r²SCAN run on trigonal CaZn7O8 (calcium zinc oxide) (P3m1, #156), ε_biax = +2.25% in the (10-10) plane finished: lowest ω_opt(Γ) (< 0 if imaginary) = 83.88 cm⁻¹, orientationally averaged electronic relative permittivity ε_r,∞ = 4.196, n_avg (long-wavelength limit, mean over directions) = 2.048
r²SCAN run on LuZrF6 (Fm-3m) finished: lowest ω_opt(Γ) (< 0 if imaginary) = 47.18 cm⁻¹
PET-OMat-S (machine-learned potential) run on tetragonal HfZr2Cu intermetallic (P4/mmm, #123), ε_biax = +0.8% in the (001) plane finished: lowest ω_opt(Γ) (< 0 if imaginary) = 96.07 cm⁻¹
GGA-PBEsol run on cubic TaV2Ru intermetallic (F-43m, #216) finished: lowest ω_opt(Γ) (< 0 if imaginary) = 204.7 cm⁻¹, electron-phonon coupling strength λ = 0.235, mean free path of electrons at 300 K = 11.54 nm
MACE-MPA-0 (machine-learned potential) run on cubic In4Ni4BiSb3 (indium nickel bismuth antimonide) (P-43m, #215) finished: lowest ω_opt(Γ) (< 0 if imaginary) = 54.14 cm⁻¹
PET-OMat-S (machine-learned potential) run on tetragonal WO3 (tungstic oxide) (P-42_1m, #113) (remark: doubtful) finished: lowest ω_opt(Γ) (< 0 if imaginary) = -31.13 cm⁻¹
rev-vdW-DF2 run on AgCuAl2Se4 (I-4) finished: lowest ω_opt(Γ) (< 0 if imaginary) = 26.36 cm⁻¹
HSE03 run on hexagonal molybdenum monophosphide, biaxially strained by +3% in the (11-20) plane, cell otherwise fixed finished: lowest ω_opt(Γ) (< 0 if imaginary) = 364.8 cm⁻¹